We ran DFT-HSE06 on ordered MgSn0.5Si0.5As2 [I-4, #82] and found that its m_e* is 0.13 m_e. When Cs2Rb2TlBr5 [C2, #5] is calculated with DFT-HSE06 (remark: doubtful), the m_e* is 0.70 m_e. When AgBO2 [I-42d, #122] is calculated with rSCAN, the m_e* is 0.48 m_e. We ran DFT (LDA) on ZrW2O8 [C2/m, #12] and found that its m_e* is 0.79 m_e. We ran TM on SrBe2PAs [I4mm, #107] and found that its m_e* is 0.61 m_e. We ran DFT-r2SCAN on PtPbF6 [R-3, #148] and found that its m_e* is 1.21 m_e. When InSn3C3N [Pm, #6] is calculated with DFT-PBEsol, the m_e* is 0.07 m_e. We ran rVV10 on Li2ReBr2Cl4 [P-1] (remark: not the ground state; doubtful) and found that its m_e* is 1.94 m_e. We ran HISS+SOC on Cd2Zn2SSe3 [R3m] and found that its m_e* is 0.15 m_e. We ran DFT-r2SCAN on Ca4N2ClI [R-3m] and found that its m_e* is 0.57 m_e. When BaLuAgSe3 [Cmcm] is calculated with WC, the m_e* is 0.59 m_e. We ran DFT (LDA) on Al2GeTe [I-42d, #122] (remark: doubtful) and found that its m_e* is 0.32 m_e.